Computed values

BiSAt (P21/m) / optB88-vdW / calculated width of the largest electronic gap close to E_F: 1.302 eV / calculated gap between the highest occupied and lowest unoccupied levels: 1.302 eV
CdMg3O4 (Pmn21), point defect Ga_Cd, 1 in 4 / DFT-r2SCAN / substitution energy: -0.39 eV